DFT results

BaIrCu (100) in C2/m, #12, 21.2 Å film | r2SCAN | mean distance to the nearest neighbour 2.692 Å | distance between the film's outermost nuclei 19.59 Å | shortest distance between two atoms 2.436 Å
Cs3Bi2Cl9 (10-11) in P321, #150, 10.8 Å film | LDA | electron affinity 3.59 eV
L12 Fe3Ge, rhodium on the iron site (RhFe), 1 in 24 | r2SCAN | density of states within about 0.4 eV of the Fermi level 0.503 states/eV per atom | spin polarisation near the Fermi level -12.48 % | net spin moment of the cell 61.13 μB | largest spin moment on one atom 2.821 μB
InGa4PAs4 in Imm2 | r2SCAN | formation energy -0.43 eV per atom
Rb2HfClBr5 in I4mm, #107, tellurium on the bromine site (TeBr) (5-fold site), 1 in 20 | r2SCAN+rVV10 | net spin moment of the cell 1 μB | largest spin moment on one atom 0.539 μB
Pb4SSe2Te in R3m, #160, neutral lead vacancy (VPb) (next to 6 Se), 32-atom cell, from the pure elements | r2SCAN | formation energy 2.49 eV
Y5Sc3As8 in R-3m, #166 | optPBE-vdW | volume 23.4 Å³ per atom
PtCoAl3 in P21/m, #11 | r2SCAN | mean distance from Co to its 11 nearest neighbours 2.562 Å
RuNi2Cu (11-20) in R3m, #160, 7.7 Å film | BLYP | density of states within about 0.2 eV of the Fermi level 1.425 states/eV per atom | spin polarisation near the Fermi level -26.29 % | largest spin moment on one atom 0.937 μB
Cd4FeOSe4 in I-4, #82 | r2SCAN (remark: doubtful: the run may have ended in a false, metastable or unconverged electronic or spin state) | density of states within about 0.4 eV of the Fermi level 0.283 states/eV per atom | spin polarisation near the Fermi level -96.80 %
BeHg4Te5 (010) in Cm, #8, 4.5 Å film | HSEsol | calculated smallest direct gap 2.186 eV
Fe3Co2Pt3Ni4 in Pmm2, #25 | r2SCAN | lattice constant a 3.647 Å | lattice constant b 3.715 Å | lattice constant c 10.87 Å